With r2SCAN+rVV10, we obtain for a top Zn atom (originally bonded to 3 O) carrying 1 CH3COO (the surface has 1 H on its O atoms) on ZnO(10-10) (wurtzite, P6_3mc, bare surface) (1.34 nm² surface cell) a Bader charge of the Zn atom of 1.33 e, a total Bader charge of the ligands of -0.70 e, an outward displacement of the Zn atom of 0.40 Å, a length of the Zn atom's shortest bond to the surface of 1.90 Å and a number of the Zn atom's remaining bonds to the surface of 3.